Calculated properties

| formula | space group | case | functional | remark | result |
|---|---|---|---|---|---|
| amorphous Al2O3 with 7.2 OH per nm² | - | reaction O-H* + HfCl4 → O-HfCl3* + HCl at a full inhibitor layer of acetic acid (bound by AcOH + OH* → C2H3O2* + H2O; 5.4 per nm²), less one molecule per cell,, 1.11 nm² cell | r2SCAN+rVV10 | not checked against measurements; one patch of a glass that a learned potential made; the reference layer relaxed to a lower form; the slab has a lower form | transition-state energy (relative to the separated reactants) 0.20 eV; activation barrier (from the adsorbed state) 1.94 eV; shift of the transition-state energy by the inhibitor (inhibited less uninhibited surface, each at its best site) 1.89 eV; reaction energy (from the separated reactants to the separated products) -0.29 eV |
| amorphous InGaZnO₄ with a surface OH density of 6.9 nm⁻² | - | surface O atom (bonded to Zn and Ga, and to Al of the adsorbate; 0.4 Å below the adsorbate-free surface's top heavy atom) beside intact adsorbed AlMe2(OiPr), adsorption density 0.86 nm⁻² | HSE06 ΔSCF on r2SCAN+rVV10 geometries | its lab check passed, but had no case like this; one small patch, and a learned potential made the glass; the surface is metastable, as it has a lower form; a bond of the surface opens | core-level O 1s binding energy (from the vacuum level of the adsorbate-free surface, calibrated to one measured line) 535.05 eV; core-level O 1s binding-energy shift (relative to the substrate's own line) 0.52 eV |
| H-passivated Ge(100)-2×1 surface made up of H–Ge–Ge–H dimers | - | band of the bend of GeH bonded to three Ge (10 modes per cell) at the reacting site before the step Ge-H* + Hf(NEtMe)4 → Ge-Hf(NEtMe)3* + HNEtMe, simulation cell of 1.3 nm² | DFT-PBEsol | not checked against measurements; rough, from few k-points | infrared intensity (per cell, summed over both in-plane directions) 5500 km/mol |
| anatase polymorph of TiO₂ with 1 O-site vacancy and substitution of 2 Ti by Al per 8 formula units | - | model: one quasi-random cell, geometry: stress-free, space group: P1̄, axes: ideal anatase with a ≤ b, single domain, 0 K, fixed strain | DFT-PBEsol | the same calculation in r2SCAN+rVV10 missed its lab check; the anatase cell is partly reconstructed | lowest principal static permittivity 14.4; middle principal static permittivity 19.7; highest principal static permittivity 24.0 |
| β-Si₃N₄ | P6₃/m | oxygen–vacancy defect pair (Oᵢ–V_{Si}), charge -3, spin 1/2, about Cs symmetry, nucleus: N with 2 Si at 1.61 to 1.62 Å, 2.71 Å from the atom with the most spin, mean of 2 alike | DFT-HSE06 | - | isotropic ¹⁴N hyperfine coupling a 1.92 MHz; axial ¹⁴N hyperfine coupling b (A∥ = a + 2b) 0.94 MHz; quadrupole coupling eQVzz/h of ¹⁴N 1.05 MHz; field-gradient asymmetry η 0.49; net spin on the atom (in its Voronoi cell) 0.014 electrons; net s spin on the atom (in its PAW sphere) 0.001 electrons |
| unsupported (001) nanosheet comprising 6 cationic layers of orthorhombic Pca21-ZrO₂ | - | polar direction c, 1×2 lateral cell, positive face capped with 2 OH⁻ and negative face with 2 H⁺, 2 Al atoms on the Zr sublattice and 1 vacant O site per 53 Å² cell, dopants confined to the outermost cation layer of the negative-polarity face | r2SCAN on r2SCAN+rVV10 geometries | the same calculation in r2SCAN+rVV10 missed its lab check; includes a lasting rearrangement of the host; the doped film is only metastable with the dopants in the middle | segregation energy from the film's middle (negative if favorable) -0.911 eV per Al |
| reaction TiBr* + H* → Ti* + HBr* on Si-terminated C54-TiSi2(111) | - | - | harmonic transition-state theory on optB88-vdW//rev-vdW-DF2 | the same calculation in rev-vdW-DF2 missed its lab check on barriers | log10 of the forward rate constant in s⁻¹ (200 °C, per site at unit coverages) -10.4; log10 of the forward rate constant in s⁻¹ (300 °C, per site at unit coverages) -6.3; log10 of the forward rate constant in s⁻¹ (400 °C, per site at unit coverages) -3.4; log10 of the backward rate constant in s⁻¹ (300 °C, per site at unit coverages) 12.5 |
| atom of aluminum replacing nickel at the coincidence interface joining the (110) face of NiAl to the (0001) face of ruthenium | - | 0.93 nm² per antisite atom, 8:15 coincidence of surface unit cells, 30° in-plane rotation, strain in Ru of -0.2% and -2.2% | DFT-r2SCAN | not checked against measurements; an idealized interface, with no sites tried inside the Ru; the conductor would break within itself first | free-surface segregation energy from a substitutional site in bulk NiAl (negative if bound) (antisite atom on the NiAl fracture surface) -1.21 eV |